First-principles data

With r2SCAN+rVV10, we obtain for a film of BaSiO3(001) on ZnTe(110) a work of separation of 0.41 J m⁻², a shortest film–substrate distance of 1.95 Å and an interfacial dipole of -1.63 eV.
With r2SCAN with HSE06 band edges, we obtain for the Be5Au/BAs(110) metal-semiconductor junction (remark: this method failed its lab check) a Φ_Bn of 1.63 eV and a Φ_Bp of 0.13 eV.
With r²SCAN, we obtain for the ScPd2Ga/Ge(110) metal-semiconductor junction a γ_int of 0.48 J m⁻².
With r2SCAN with HSE06 band edges, we obtain for largely disordered PdZr/a-Al2O3, with 4.5 interfacial O atoms per nm² (remark: a learned potential made the glass; doubtful) a Φ_Bp of 4.544 eV.
Calculations on P63/mmc Pr(0001) on R3m MoS2(0001) with r2SCAN+rVV10 (remark: this method failed a lab check: work of separation) yield a work of separation of 1.48 J m⁻².
Calculations on a film of cubic ZnS(110) on rhombohedral LaAlO3(10-14) with r2SCAN+rVV10 yield a work of separation of 1.37 J m⁻², a shortest film–substrate distance of 1.99 Å and an interfacial dipole of 1.26 eV.
With dielectric-dependent PBE0, we obtain for amorphous Ba0.6Al0.4O1.2 on Si (remark: a learned potential made the glass; this method failed its lab check) a calculated E_g (insulator) of 5.357 eV.
Calculations on the GdB6/Si(111) metal-semiconductor junction with r²SCAN yield a γ_int of 1.49 J m⁻².
Calculations on the Mg3P2(110)/CuAlSe2(101) heterojunction with r2SCAN+rVV10 with HSE06 band edges yield a hole barrier from Mg3P2 into CuAlSe2 of -0.20 eV and an electron barrier from CuAlSe2 into Mg3P2 of -0.28 eV.
Calculations on the interface of KxNa1−xTaO3 (x = 0.5) with SrTiO3, pseudomorphic on K0.5Na0.5TaO3(001) with a dielectric-dependent hybrid + SOC yield a hole barrier from K0.5Na0.5TaO3 into SrTiO3 of -0.487 eV, a calculated band gap of K0.5Na0.5TaO3 of 3.946 eV and a calculated band gap of SrTiO3 of 3.429 eV.
Calculations on the Rb2Se(110)/Bi2S3(100) heterojunction with r2SCAN+rVV10 with HSE06 band edges yield a hole barrier from Rb2Se into Bi2S3 of 0.80 eV.
Calculations on In(101) on C(111) (diamond structure) with r2SCAN+rVV10 with HSE06 band edges yield a Φ_Bn of 3.78 eV.